DFT results

At the r2SCAN+rVV10 with HSE06 band edges level, interstitial S in CdS (P63mc) shows a luminescence band width at 300 K for capture of an electron by the defect with charge +1 of 0.38 eV. At the r2SCAN+rVV10 with HSE06 band edges level, Cuᵢ in rhombohedral BiI₃ (#148) (remark: further charges may be stable) shows a zero-phonon line energy E_ZPL for capture of a hole by the defect with charge -1 of 1.99 eV, a Franck-Condon shift d_FC for capture of a hole by a center of charge -1 of 0.65 eV, an average phonon energy ⟨ħω⟩ for hole trapping at a defect of charge -1 of 10 meV, a lower bound on the electron–phonon coupling strength (Huang–Rhys S) for hole capture at defect charge -1 of 64.4, a ΔE_b (classical, nonradiative hole capture, q = -1) of 0.69 eV and a PL peak position for radiative hole capture by the -1 charge state of 1.34 eV. According to HSE06 hybrid DFT, C on Si's site next to interstitial Cu in diamond cubic Si (Fd-3m) (remark: the host may rearrange around C_Si–Cu_i(-1)) has a net spin magnetic moment m_s at defect charge -1 of 0 μ_B. At the HSE06 hybrid DFT level, Mg_Al in Al1 Cd1 Sb1 Te1 (#160) shows a (0/1-) defect level above the top of the valence band of 0.05 eV and a (0/1-) defect level below the bottom of the conduction band of 1.73 eV. At the r2SCAN+rVV10 with HSE06 band edges level, W_Nb in Cu6 Nb1 Te8 V1 (#111) (in the growth that favours it most) (remark: further charges may be stable) shows a formation energy (charge +1, Fermi level at VBM) of -0.38 eV and a formation energy (charge 0, Fermi level at VBM) of 0.78 eV. At the r2SCAN meta-GGA level, Ag1 Dy3 Ge1 S7 (#173) shows a volume of 21 Å³/atom. According to r2SCAN+rVV10 with HSE06 band edges, vanadium substituting for Sn in Ag2 Se1 Sn1 Te2 (#36) has a (0/1-) defect level above the top of the valence band of 0.49 eV and a (0/1-) defect level below the bottom of the conduction band of 0.04 eV. At the r2SCAN with HSE06 band edges level, Mn_Sn in Bi12 O20 Sn1 (#197) (remark: Its formation energy is below zero at every Fermi level, so either the crystal takes up this defect in bulk, or a competing phase that would limit it isn't listed) shows a (3+/2+) defect level above the top of the valence band of 0.51 eV, a (3+/2+) defect level below the bottom of the conduction band of 3.00 eV, a (2+/1+) defect level above the top of the valence band of 0.88 eV, a (2+/1+) defect level below the bottom of the conduction band of 2.64 eV, a (1+/2-) defect level above the top of the valence band of 2.35 eV and a (1+/2-) defect level below the bottom of the conduction band of 1.17 eV.